Calculated properties

compound	symmetry	theory	formation energy from the elements [eV per atom]
CuMnTaO6	P42nm	r²SCAN+U	-2.0
Y8C3As2	C2/m	r2SCAN	-0.7
Sc5Ir4Sn	P4/mmm	r2SCAN	-1.0
In2ZnPbO6	R3	r2SCAN	-1.5
ScW2Mn9	C2	r2SCAN	0.1
CdLiCs2F6	Fm-3m	r2SCAN	-2.6
SnNi15Sb4	P4/mmm	r2SCAN	-0.1
CuIrLaSi2	I-4m2	r2SCAN	-0.8
AgMgCa4	P4/mmm	r2SCAN	-0.1
Zr2CoCu	Amm2	r2SCAN	-0.2
Mn4O7F	P21	r²SCAN+U	-1.9
C24H32N8O6S2	P-1	r²SCAN+rVV10	-0.2
IrHCl6	C2/m	r²SCAN+rVV10	-0.6
Np2BrCl8	C2/m	r²SCAN+rVV10	-1.9
SrLi2GeTe4	I-42m	r²SCAN+rVV10	-1.0
InOAt	Pmmn	r²SCAN+rVV10	-1.2